{"compound": "diffusion of the interstitial N along the (114)[1-10] symmetric tilt grain boundary in C11b WSi2", "method": "RPBE", "remark": "not checked against measurements", "segregation energy from the same defect in bulk WSi2 (negative if bound) [eV]": -2.10}